Simulation summary

We ran scalar-relativistic r²SCAN on an isolated neutral Al–Al atom pair (lowest electronic state found, relative to the separated-atom limit) (remark: not checked against measurements) and found that its V(r = 1.4 Å) is 12.49 eV, its V(r = 1.5 Å) is 8.623 eV, its V(r = 1.6 Å) is 5.639 eV, its V(r = 1.8 Å) is 1.666 eV, its V(r = 2 Å) is -0.420 eV and its V(r = 2.2 Å) is -1.361 eV.
When an O atom (in C4H11O3Si; bonded to H and Si; donating an H bond to O) of the adsorbed product of the step O-Si(OEt)3* + H2O → O-Si(OH)(OEt)2* + EtOH (earlier: Si(OEt)4 binds at O-H and loses OEt as EtOH) on OH-terminated amorphous SiO₂ (4.1 OH nm⁻²) (adsorbed at an areal density of 0.69/nm²) is calculated with HSE06 ΔSCF on r²SCAN+rVV10 geometries (remark: its lab check passed, but had no case like this; one small patch, and a learned potential made the glass; the surface is metastable, as it has a lower form; the product may have lower forms), the O 1s BE (vs. E_vac of the adsorbate-free surface, one-point calibration to experiment) is 537.96 eV and the O 1s chemical shift referenced to the substrate's own O 1s line is -0.21 eV.
We ran HSE06-D3(BJ)//r²SCAN+rVV10 on the reaction Si-H* + Si2Cl6 → Si-Si(SiCl3)Cl2* + HCl (ligand exchange on a hydrogen-ended surface; SiCl3 = trichlorosilyl) on Si(100)-(2×1):H, one H per surface dimer atom (lateral cell area of 1.18 nm²) (remark: not checked against measurements) and found that its transition-state energy relative to the adsorbed state is 1.87 eV, its transition state energy with respect to the isolated reactants is 1.18 eV, its Eb,rev referenced to the adsorbed products is 1.16 eV and its maximum uphill energy along the full pathway through desorption, from any state to any later one is 1.87 eV.
When the reaction AlH(N(CH3)2)2* → AlH(N(CH3)2)* + N(CH3)2* on Al-terminated Al3Ta(110) is calculated with optB88-vdW//rev-vdW-DF2 (remark: the same calculation in rev-vdW-DF2 missed its lab check), the forward barrier Ea,fwd, referenced to the adsorbed reactant is 1.04 eV and the saddle-point energy with respect to the gaseous reactant is -1.97 eV.
When the gas-phase reaction SiHEt3 → SiHEt2 + Et is calculated with a collision-limit estimate on PBE0-D3(BJ) (remark: not checked against measurements), the log10 of the upper limit to the high-pressure-limit rate constant (s⁻¹) at 200 °C is -17.7, the log10 of the upper limit to the high-pressure-limit rate constant (s⁻¹) at 300 °C is -11.0 and the log10 of the upper limit to the high-pressure-limit rate constant (s⁻¹) at 400 °C is -6.3.
When HCN(ads) on RhAl(110) with Al/Rh termination is calculated with RPBE//rev-vdW-DF2 (remark: the same calculation in rev-vdW-DF2 missed its lab check on binding energies), the harmonic ΔG_ads at 200 °C, 10 Pa is 0.66 eV, the harmonic ΔG_ads at 300 °C, 10 Pa is 0.91 eV and the harmonic ΔG_ads at 400 °C, 10 Pa is 1.16 eV.
When Ge_Si-O_N in β-silicon nitride (P6₃/m) (charge 0, spin 1/2, on the N site with 3 Si at a mean 1.73 Å, about Cs symmetry, nucleus: Si with 4 N at 1.71 to 1.76 Å, 2.78 Å from the atom with the most spin, mean of 2 alike) is calculated with DD-PBE0 on HSE06 geometries (remark: this charge is never the stable one), the integrated spin magnetization in the atom's Voronoi volume is 0.002 electrons.
When bis(ethylcyclopentadienyl)ruthenium adsorbed on a full inhibitor layer of pentanenitrile (bound by BuCN → C5H8N* + ½ H2; 2.5 per nm²) on bare Ru(0001) (1.57 nm² cell) is calculated with r²SCAN+rVV10 (remark: not checked against measurements), the E_ads of the molecule (negative = bound) is -0.95 eV.
When the mean line of the regular O atoms inside the amorphous SiO2 in a stack of SiO₂/4H-SiC (polar faces, model 4) is calculated with r²SCAN ΔSCF on HSE06 geometries (remark: one small model of the interface), the oxygen 1s photoelectron binding energy Eb below the 4H-SiC valence-band top, calibrated to one experimental reference line is 531.39 eV.
We ran HSE06 on r²SCAN geometries on an O atom (bonded to 1 In and 2 Ga at 1.83 to 2.26 Å) in amorphous InGaZnO₄ (pristine, quenched model 1) (remark: such values missed their lab check; a learned potential made the glass) and found that its nuclear quadrupole coupling constant C_Q of ¹⁷O is 5.57 MHz.
We ran LAK on r²SCAN geometries on an O atom (neighbours Ga at 1.85 Å (which has 4 O), Ga at 1.89 Å (4 O), In at 2.40 Å (6 O); 2.05 Å from the defect) at an O vacancy (charge +1; the missing O was bonded to 1 In, 1 Ga and 1 Zn; nearest metals Zn at 1.7 Å, Ga at 2.0 Å, In at 2.2 Å, Ga at 2.8 Å and Zn at 3.5 Å) in amorphous oxide with a metal composition of In:Ga:Zn = 2:1:1 (remark: not checked against measurements; a learned potential made the glass; it may ionize in a larger cell; this form is never the stable one in HSE06) and found that its ¹⁷O Fermi contact term is -41.3 MHz, its principal value of A(¹⁷O) with the smallest magnitude is -32.6 MHz, its principal value of A(¹⁷O) with the second-largest magnitude is -32.7 MHz and its principal value of A(¹⁷O) with the largest magnitude is -58.6 MHz.
When one added water molecule (whole or as two hydroxyls) in amorphous Ga-Zn oxide (Ga:Zn = 2:1) (at a site beside a void where it rests at charge 0 as two hydroxyls, with O bonded to Zn at 1.99 Å, Zn at 2.00 Å, Zn at 2.18 Å, and O bonded to Zn at 2.01 Å, Zn at 2.04 Å, Ga at 2.12 Å, Fermi level at the conduction band minimum, against water vapour) is calculated with DFT-HSE06 (remark: a learned potential made the glass; not checked against measurements, and a related check on crystals missed; without dispersion; one site in one model), the defect formation energy E^f[X^q] for q = 0 is -1.53 eV.
We ran CCSD(T) with measured sublimation enthalpies and rev-vdW-DF2's formation energy of the solid on the reaction 2 Ni(CO)4(g) + 3 SiH2I2(g) → Ni2Si(s) + 2 SiHI3(g) + 8 CO(g) + 2 H2(g) and found that its heat of reaction at 298 K (ΔH) is 1.80 eV.
When an H atom (of a hydroxyl; nearest O at 0.969 and 2.31 Å; its O has Zn at 1.98 Å (which has 4 O), Zn at 2.05 Å (4 O), Zn at 2.21 Å (4 O)) at interstitial H (charge +1; as a hydroxyl; nearest metals Zn at 2.4 Å, Zn at 2.4 Å, Zn at 2.5 Å, Zn at 2.9 Å and Zn at 2.9 Å) in amorphous indium-zinc oxide (1:3 In:Zn) is calculated with HSE06 on r²SCAN geometries (remark: such values missed their lab check, which had only other elements; a learned potential made the glass), the ²H NMR quadrupolar coupling parameter C_Q is 0.294 MHz and the EFG asymmetry parameter η is 0.06.
We ran DFT-r2SCAN on the [1-10] symmetric tilt boundary Σ83 (119) in face-centred cubic iridium and found that its site-to-nucleus distance of the largest interstitial site is 2.26 angstrom.
When gaseous ZrF3(NH2)⁺ (doublet, cation of: amidotrifluorozirconium) is calculated with ωB97X-D3(BJ), the distance from the zirconium centre to a ligand fluorine atom is 1.863 angstrom, the d(Zr–N) is 2.304 angstrom, the F-Zr-F bond angle (min.) is 114 degrees, the maximum F-Zr-F angle is 115 degrees, the θ_min(F–Zr–N) is 103 degrees and the maximum bond angle θ(F-Zr-N) is 105 degrees.
We ran RPBE//rev-vdW-DF2 on Pt(CH₃)* -> Pt(CH₂)* + H* on PtSi(011) with Si termination, in the b < a < c setting (remark: this method puts whole depositions too far uphill) and found that its reaction energy at infinite separation of the adsorbed species is 0.41 eV.
We ran vdW-DF2 on N₂ adsorbate on a clean CoSi₂(111) substrate ending in a Si/Co/Si trilayer (intact molecule, surface coverage 0.91 nm^-2) and found that its shortest adsorbate–surface N–Co distance is 1.88 angstrom.
We ran rev-vdW-DF2 on EtCp adsorbed on Rh(111) and found that its q_ads (Bader) is -0.13 e, its ΔWF on adsorption, 1.01 nm² per adsorbate is -1.12 eV and its wavenumber of the stiffest harmonic adsorbate mode is 3088 cm^-1.
We ran DFT-PBEsol on anatase-phase TiO₂ in which tin replaces 4 of the titanium atoms in 8 formula units (single SQS, zero stress, space group P2221) (remark: not checked against measurements) and found that its computed band-gap energy is 2.29 eV.
We ran DFT-r2SCAN on interstitial Cl in 4H-SiC (P63mc) (in the lowest form on its migration path) (remark: not checked against measurements) and found that its relaxation volume of the defect with charge +1, electron chemical potential at the VBM is 17.0 Å^3 and its relaxation volume in charge state +1 with the Fermi level at the conduction band minimum is 17.4 Å^3.
When lanthanum-doped wurtzite AlN (4.17% of cation sites) (fully relaxed Al₄₆La₂N₄₈ supercell, one special quasi-random structure) is calculated with DFT-PBEsol (remark: the same calculation in HSE06 missed its lab check), the computed band-gap energy (counting any defect levels) is 3.27 eV.
When the gas-phase reaction [TiH4]2 → 2 TiH4 is calculated with ωB97M(2)//PBE0-D3(BJ) (remark: not checked against measurements), the Δ_dissH(298 K) is 202.3 kJ/mol.
When SiF₃CH₃ adspecies on the Si termination of TaSi₂(10-12) is calculated with RPBE//rev-vdW-DF2 (remark: the same calculation in rev-vdW-DF2 missed its lab check), the chemisorption or physisorption energy (negative if bound) is 0.08 eV and the ΔE_form (ref. CH₄(g), SiH₄(g), HF(g), H₂(g)) is -3.29 eV.